Simulation summary

Compound; Space group; Functional; Remark; Result
Na–CdS(10-10) interface; -; r²SCAN with HSE06 band edges; "this method failed a lab check: a barrier's change between two contacts on one III–V crystal; this method failed a lab check: a barrier's change between two nitrides or other such compounds on Si or Ge"; "electron Schottky barrier -0.441 eV; hole Schottky barrier 2.60 eV"
Ca(111) on TaC(110) (rock salt structure); -; r²SCAN+rVV10; -; "interfacial work of separation 3.36 J m⁻²; work of adhesion Wad (at most 2γ_metal) 1.12 J m⁻²; θc 0 °; interfacial distance 1.86 angstrom"
Cmcm YSi(010) on P-4m2 AlInAs2(100) [zincblende (110)]; -; r²SCAN+rVV10; -; "shortest interfacial contact distance 2.72 angstrom; potential step due to the interface dipole -2.12 eV"
zinc-blende InP; F-43m; HSE06 with spin-orbit coupling where it matters, at 300 K; -; valence-band DOS effective mass md* from HSE06 0.88 mₑ